Computed values

magnesium sulphide (space group P3m1) was studied in DFT (r2SCAN), where its ρ_calc equals 2.063 g/cc, its average nearest-neighbor distance equals 2.450 Å, its length of lattice vector a equals 4.019 Å, its cell length c equals 19.46 Å and its ⟨dNN⟩ (S site, 4-fold coordination) equals 2.452 Å. In experiments on MgS (cubic, Fm-3m), the density is 2.68 g/cm³ (298 K). Within DFT-PBEsol, LiScNiSi (space group F-43m) (remark: doubtful) is found to have an εs of 27.6. Within WC, Au₄Ag (space group I4/mmm) is found to have an atomic volume of 17.0 A^3/atom. hafnium trisulphide (space group P2₁/m) (ε = +4.5% along [010], all other strain components zero) was studied in HSE06+D3, where its average nearest-neighbor distance equals 2.326 Å, its shortest center-to-vertex distance in the Hf coordination polyhedron equals 2.600 Å and its longest Hf bond length in the first coordination shell equals 2.703 Å. Within HSEsol, NbVN₂ (space group Pmm2) (2/2 superlattice) is found to have a theoretical VBM–CBM gap of 0.00 eV. Within DD-r²SCANH, BaTiTa2O8 (space group P-3m1) (on the lattice of BaTiV2O8) is found to have a theoretical VBM–CBM gap of 5.82 eV. Pb₆CdSe₇ (space group I4/mmm) was studied in r²SCAN-L, where its atomic volume equals 29.0 A^3/atom. BaTiP₂S₈ (space group P3̄) was studied in PET-OMAD-S+D3(BJ) (machine-learned potential), where its atomic volume equals 19.7 A^3/atom. ScAlO3 (space group P21/m) (-3% biaxial strain in the (100) plane) was studied in DFT (LDA), where its strain energy Es equals 16.81 meV per atom and its mean in-plane stress σ∥ (positive = tensile) equals -7.954 GPa. Within DFT (r2SCAN), Al7P3AsSb3 (space group R3m) is found to have an effective mass of electrons of 0.38 m_0. RbKZn₂F₆ (space group Fm3̄m) was studied in HLE17, where its theoretical VBM–CBM gap equals 6.21 eV. Within DFT (LDA), Mo3IrRhAl3 (space group P3m1) (remark: doubtful: the average over energy may be far from the value at the Fermi level itself, and can even change the other way) is found to have an electronic density of states near the Fermi level (within about 0.2 eV) of 0.519 states/eV per atom.